substitutional S–V_Ir pair diffusion along the Σ3 (112)[1-10] symmetric tilt grain boundary in CsCl-type IrAl by PBEsol (remark: not checked against measurements) -> defect segregation energy, E$_{seg}$, from the IrAl bulk to the boundary (negative for attraction) -1.02 eV